| formula | space group | case | functional | mean outward relaxation of the nearest neighbours around the defect [Å] | maximum host-atom displacement [Å] |
|---|---|---|---|---|---|
| WTaCSi | P-1 | point defect W_Si×, biaxially strained by +1.2% in the (001) plane (ordered-cell indices), supercell of 24 atoms | PBEsol | 0.054 | 0.773 |